DFT results

We ran r²SCAN on an O atom (bonded to 1 In, 1 Ga and 2 Zn; 2.69 Å from the defect) at an O vacancy holding two H (charge 0; as two H on metals; the missing O was bonded to 3 In and 1 Zn; nearest metals In at 2.0 Å, Zn at 2.3 Å, In at 2.5 Å, In at 2.5 Å and Zn at 2.6 Å) in amorphous In-Ga-Zn oxide (In:Ga:Zn = 2:1:3) (remark: not checked against measurements; a learned potential made the glass; with the core hole its sign may differ) and found that its initial-state O 1s core-level shift (CLS) from the mean O binding energy in the defect-free film is 0.60 eV and its initial-state oxygen 1s core-electron binding energy minus that of the same atom without the defect is 0.16 eV.
When silver on the dysprosium site in cubic dysprosium sesquioxide (substitutional site 8a, coordination number 6 with O ligands, mean bond length at the site 2.28 Å) is calculated with DD-RSH-CAM (remark: less sure for a partly filled d or f shell; a charge may not be stable; the host's gap may be too wide), the (+2/+1) CTL above the VBM is 1.63 eV, the (+2/+1) CTL below the CBM is 5.10 eV, the (+1/0) CTL above the VBM is 1.76 eV and the donor ionization energy (+1/0) is 4.97 eV.
We ran HSE06-D3(BJ)//r2SCAN+rVV10 on the reaction Ge-O-H* + SiCl4 → Ge-O-SiCl3* + HCl (next cycle's ligand exchange; following O-H* + GeCl4 → O-GeCl3* + HCl and then O-GeCl3* + H2O → O-GeCl2(OH)* + HCl and then O-GeCl2(OH)* + H2O → O-GeCl(OH)2* + HCl and then O-GeCl(OH)2* + H2O → O-Ge(OH)3* + HCl; the grafted Ge is bonded to one O of the surface) on OH-terminated α-cristobalite SiO2(101) with 4.9 OH nm⁻² as single silanols (A_cell = 1.63 nm²) and found that its calculated HOMO–LUMO gap of the thin slab before reaction (including surface states) is 7.56 eV, its slab HOMO energy vs. vacuum before reaction is -8.99 eV, its pre-reaction slab LUMO (vs. vacuum) is -1.43 eV, its calculated electronic gap of the thin slab model with its surface states following the reaction and release of any volatile product is 7.36 eV, its ε_HOMO of the product slab relative to the vacuum level after removal of any volatile product is -9.13 eV and its slab LUMO energy relative to vacuum after the reaction step (any gaseous product removed) is -1.77 eV.
When an O atom (bonded to 2 Ga and 1 Zn; 3.65 Å from the defect) at an O vacancy holding two H (charge 0; as two H on metals; the missing O was bonded to 1 In, 1 Ga and 1 Zn; nearest metals Zn at 2.1 Å, Ga at 2.2 Å, In at 2.6 Å, Ga at 2.8 Å and Zn at 3.1 Å) in In-Ga-Zn oxide (amorphous, 1:4:1 metal atomic ratio) is calculated with r²SCAN (remark: not checked against measurements; a learned potential made the glass; with the core hole its sign may differ), the initial-state O 1s core-level shift (CLS) from the mean O binding energy in the defect-free film is 0.46 eV and the initial-state oxygen 1s core-electron binding energy minus that of the same atom without the defect is 0.04 eV.
We ran transition-state theory with Eckart tunneling on PBE0-D3(BJ)//ωB97X-D3(BJ) on the gas-phase abstraction Ir(EtCp)(CO)2 + H → Ir(cyclo[C(CH2CH2)CHCHCHCH])(CO)2 + H2 (remark: not checked against measurements) and found that its base-10 logarithm of the limiting high-pressure rate constant k_∞ in cm³ molecule⁻¹ s⁻¹ at 100 °C is -14.5, its base-10 logarithm of the limiting high-pressure rate constant k_∞ in cm³ molecule⁻¹ s⁻¹ at 200 °C is -13.8, its base-10 logarithm of the limiting high-pressure rate constant k_∞ in cm³ molecule⁻¹ s⁻¹ at 300 °C is -13.3 and its base-10 logarithm of the limiting high-pressure rate constant k_∞ in cm³ molecule⁻¹ s⁻¹ at 400 °C is -12.9.
When atomic Al adsorbed on Rh(211) precovered with 5.6 Al per nm² (1.78 nm² cell) is calculated with optB88-vdW//rev-vdW-DF2 (remark: the same calculation in rev-vdW-DF2 missed its lab check on clean surfaces; the clean surface's cell may differ in width), the shift in adsorption energy vs. the clean surface (positive if weaker) is 0.73 eV.
We ran transition-state theory on r2SCAN+rVV10 on a single Bi adatom on bare TiC(100) (remark: this method missed its lab check on barriers) and found that its per-path rate constant for hopping in the lowest-barrier direction at 25 °C is 4.6e+08 s⁻¹, its per-path rate constant for hopping in the lowest-barrier direction at 100 °C is 2.5e+09 s⁻¹, its per-path rate constant for hopping in the lowest-barrier direction at 250 °C is 1.7e+10 s⁻¹ and its per-path rate constant for hopping in the lowest-barrier direction at 400 °C is 5.1e+10 s⁻¹.
We ran HSE06 on interstitial O near the interface of Al2O3 on Si(001) (0.6 Å into the Si from interface 2, the lower (001) face of Si against Al2O3, bonded to 2 Si at charge 0, bonded to 2 Al at charge -2, Fermi level at the VBM of Si, against O2 molecules) (remark: one site in one model; not converged with the cell's size; not checked against measurements) and found that its E_form(q = 0) is -3.58 eV.
We ran DD-r2SCAN on sulfur on the oxygen site next to tantalum on the hafnium site in monoclinic hafnium(IV) oxide (charge-state-specific ground-state geometry) (remark: not checked against measurements) and found that its acceptor ionization energy (0/-1) is 5.33 eV, its shift per unit pressure of the (0/-1) defect level measured from the valence band edge, E_T − E_V is 20 meV/GPa and its ∂(E_CBM − ε(0/-1))/∂P is -12 meV/GPa.
When the reaction Ru(Me-amd)2(CO)2* → Ru(CH3NC(CH3)NCH2)(Me-amd)(CO)2* + H* on Ru(10-15) precovered with 5.9 CH3 per nm² (1.69 nm² cell, Me-amd: N,N'-dimethylacetamidinate) is calculated with r2SCAN+rVV10//rev-vdW-DF2 (remark: the same calculation in rev-vdW-DF2 missed its lab check on clean surfaces' barriers; the layer rearranges into a higher form than its reference, and a lower one may exist; the search may have missed a lower arrangement of the layer), the E_TS − E_IS, with the adsorbed reactant as initial state is 1.19 eV, the E_TS − E(gas-phase reactant) is -1.46 eV and the transition-state destabilisation relative to the clean surface, both energies referenced to the gas (positive = less stable) is 4.16 eV.
We ran RPBE//r2SCAN+rVV10 on Br adsorbed on clean ZrN(100), coverage 4.8 nm⁻² (0.84 nm² slab cell) and found that its work function Φ is 5.34 eV and its shift in work function (ΔΦ) caused by the surface modification is 3.21 eV.
We ran r2SCAN+rVV10 on rev-vdW-DF2 geometries on an ordered monolayer of the sulfonic acid C6H6O3S (R-SO3H → RSO3* + ½ H2, R = phenyl) on Ag(111) (clean surface) (3.47 × 10¹⁴ molecules/cm², 1 per cell) (remark: not checked against measurements) and found that its average reaction energy per adsorbate (uncoated surface and gas as reference, negative = favourable) is -1.34 eV and its work function Φ of the uncoated substrate is 4.51 eV.
When SiMe3(NMe2) adsorbed on fluorinated monoclinic ZrO2(001), with 7.5 bridging F per nm² (coverage 0.93 per nm², intact) is calculated with r2SCAN+rVV10 (remark: not checked against measurements), the binding energy to the surface (negative if bound) is -1.25 eV.
When a solute Sn atom at the coincidence boundary between the (0001) faces of Ru and Ti (solute coverage 1 atom per 1.01 nm², 16:13 coincidence cell, 13.9° rotation, Ti strained 2.2% and 2.2%) is calculated with RPBE (remark: the same calculation in r2SCAN missed its lab check; an idealized interface, with no sites tried inside the Ti; the conductor would break within itself first), the Δ(2γ_int) per solute atom in the Rice-Wang model, solute on the Ti fracture surface (negative = embrittling) is -1.12 eV.
We ran r2SCAN+rVV10 on Mg/Mo co-doped zinc-blende GaN (6.25% Mg and 2.08% Mo, as fractions of cation sites) (stress-free, Ga44Mg3MoN48 SQS supercell, one configuration) and found that its mean Bader net atomic charge on gallium is 1.65 e, its mean Bader net atomic charge on magnesium is 1.69 e, its mean Bader net atomic charge on molybdenum is 2.25 e and its mean Bader net atomic charge on nitrogen is -1.66 e.
When nonpolar layered hexagonal Al0.75Sc0.25N with its layers held flat and silicon substituting for 4.17% of the cations and carbon for 4.17% of the anions (stress-free, Al34Sc12Si2C2N46 SQS supercell, one configuration) is calculated with r2SCAN+rVV10 (remark: not checked against measurements), the a-axis lattice constant is 3.387 Å and the unit-cell edge c is 4.268 Å.
When the reaction Si-Si + HCl → Si-Cl + H-Si of one molecule with one Si-Si bond in amorphous SiOₓ with x = 1.75 (modelled as Si40O70) (at one 2.35 Å bond picked for a low transition state, with the attacked Si bonded to 3 O and 1 Si, and the leaving Si to 3 O and 1 Si at angles of 102°, 103° and 132° to the bond, in the product) is calculated with r2SCAN+rVV10 (remark: the glass is a bond-switching model), the partial charge of the attacked silicon from Bader analysis is 3.18 e, the QTAIM charge of the leaving Si atom is 3.12 e, the Bader charge of the molecule-derived Cl is -0.74 e and the AIM charge on the hydrogen atom being transferred is -0.65 e.
We ran RPBE//rev-vdW-DF2 on the reaction TaH2(NH3)Cp2* → TaH2(NH2)Cp2* + H* on N-terminated ε-TaN(10-11) (remark: this method puts whole depositions too far uphill; an adsorbate's ring lies on the surface, and has nearly left its metal) and found that its ΔE_r (each adsorbed species calculated separately) is -1.21 eV.
We ran r2SCAN ΔSCF on a Ga atom (neighbours O at 1.85, 1.88, 1.90 and 1.94 Å; nearest metal Ga at 2.87 Å; 3.09 Å from the defect) at interstitial H (charge +1; as a hydroxyl; nearest metals Ga at 2.4 Å, Zn at 2.5 Å, Ga at 3.0 Å, Ga at 3.1 Å and Ga at 3.2 Å) in a-GaZnO (Ga:Zn = 5:1) (remark: not checked against measurements; a learned potential made the glass; without the cell's charged background, about 0.2 eV higher per unit of positive charge) and found that its gallium 2p core-level binding energy minus its mean value in the film without defects is 0.39 eV.
When the aqueous cleavage of the Zr-O bond of Zr(OSiH3)2(OH)-OSiH3 (a cluster model of a silicate of Zr) by water (model with 3 extra explicit waters, bond hydrolysis in pure water) is calculated with LC-ωPBE-D3(BJ)/SMD//B3LYP-D4 (remark: this method missed its lab check; includes the metal's uptake of water; the metal may hold too few waters; forms with a further bridge, which can be much lower, were left out), the Gibbs free energy of the reactant complex relative to the separated reactants at 25 °C is -25.7 kJ/mol, the free energy change from the separate reactants to the Zr-O bond-breaking transition state at 25 °C is 21.9 kJ/mol and the Gibbs free energy change from the separated reactants to the product complex at 25 °C is -3.3 kJ/mol.
We ran RPBE//r2SCAN+rVV10 on the etch step (*Ge)(*Si)(*SiI)GeI → (*Ge)(*Si)GeI2 + *Si (I moving from its neighbour; once the site has reacted with 1 I2) on bare Si0.5Ge0.5(100), with buckled dimers (p(2×2)) (1.22 nm² cell) (remark: r2SCAN+rVV10 missed its lab check on barriers; a higher saddle may lie on the way; one random arrangement of the alloy; other bonds change too; the saddle covers only a later part of the step) and found that its energy barrier is 0.43 eV.
When La substituted at the Ru position in non-crystalline Ru70Ta30 (unweighted average over sites) is calculated with PBEsol on r2SCAN geometries (remark: not checked against measurements; a learned potential made the glass; some hops differ from the host atom's; only 1 site gave a value; sites were chosen for an easy hop of the host's atom), the solute–vacancy binding energy for an adjacent Ru vacancy (positive = attraction) is 2.46 eV.
We ran optB88-vdW//rev-vdW-DF2 on the SiH3CH3* → SiH2CH3* + H* step on Si-terminated TaSi2(10-12) at a CH3 precoverage of 7.9 nm⁻² (slab cell with a surface area of 1.53 nm²) (remark: the same calculation in rev-vdW-DF2 missed its lab check on clean surfaces' barriers; the layer has a lower arrangement that the search missed; the surface itself rearranges; counts from the reactant's rearranged layer; the top may be too high, as its layer is in a higher form than the reactant's; only an estimate, as no saddle converged) and found that its E_TS − E(gas-phase reactant) is 0.08 eV and its transition-state destabilisation relative to the clean surface, both energies referenced to the gas (positive = less stable) is 0.67 eV.
We ran DD-PBE0 on r2SCAN geometries on one extra Ge atom in porous carbon-doped silicon oxide (SiCOH) with two methyl groups for each three Si (E_F halfway between the valence and conduction band edges) (remark: not checked against measurements; the glass is a bond-switching model; no lower charge was tried) and found that its equilibrium charge state is 0.00 e.